layered hexagonal ZnO doped with 8.33 cat% Cd, held flat (pinned to the wurtzite polymorph's (0001) surface mesh, biaxial in-plane strain of -1%, cation disorder from a single Zn44Cd4O48 SQS) was studied in r2SCAN+rVV10 (remark: not checked against measurements), where its relative energy with respect to the wurtzite film equals 288.1 meV per formula unit. Within HSE06 on r2SCAN+rVV10 geometries, Ca-Hf co-doped h-BN-like AlN (8.33% Ca, 8.33% Hf of cation sites), constrained to be planar (pinned to the wurtzite polymorph's (0001) surface mesh, biaxial in-plane strain of +2%, cation disorder from a single Al40Ca4Hf4N48 SQS) (remark: not checked against measurements) is found to have a relative energy with respect to the wurtzite film of 236.8 meV per formula unit. Within r2SCAN+rVV10, layered hexagonal GaN doped with 33.3 cat% Gd, held flat (pinned to the wurtzite polymorph's (0001) surface mesh, biaxial in-plane strain of +1%, cation disorder from a single Ga32Gd16N48 SQS) (remark: not checked against measurements) is found to have a relative energy with respect to the wurtzite film of 317.3 meV per formula unit. layered hexagonal (held flat) AlN with Mg on 16.7% of the cation sites and Si on 16.7% of the cation sites (clamped to the wurtzite phase's (0001) plane at +2% biaxial strain, one quasi-random Al32Mg8Si8N48 cell) was studied in DFT-LDA (remark: not checked against measurements), where its relative energy with respect to the wurtzite film equals 263.0 meV per formula unit. Within r²SCAN, Ca-Si co-doped h-BN-like AlN (16.7% Ca, 16.7% Si of cation sites), constrained to be planar (pinned to the wurtzite polymorph's (0001) surface mesh, biaxial in-plane strain of -1%, cation disorder from a single Al32Ca8Si8N48 SQS) (remark: not checked against measurements) is found to have a relative energy with respect to the wurtzite film of 531.3 meV per formula unit. layered hexagonal ZnO doped with 8.33 cat% Be, held flat (pinned to the wurtzite polymorph's (0001) surface mesh, biaxial in-plane strain of +2%, cation disorder from a single Zn44Be4O48 SQS) was studied in HSE06 on r2SCAN+rVV10 geometries (remark: not checked against measurements), where its relative energy with respect to the wurtzite film equals 188.6 meV per formula unit. layered hexagonal (held flat) Al0.67Sc0.33N with Y on 16.7% of the cation sites (clamped to the wurtzite phase's (0001) plane at +1% biaxial strain, one quasi-random Al24Sc16Y8N48 cell) was studied in HSE06 on r2SCAN+rVV10 geometries (remark: not checked against measurements), where its relative energy with respect to the wurtzite film equals 129.1 meV per formula unit. Within GGA-PBEsol, layered hexagonal ZnO doped with 8.33 cat% Ca, held flat (pinned to the wurtzite polymorph's (0001) surface mesh, biaxial in-plane strain of +2%, cation disorder from a single Zn44Ca4O48 SQS) (remark: not checked against measurements) is found to have a relative energy with respect to the wurtzite film of 135.1 meV per formula unit.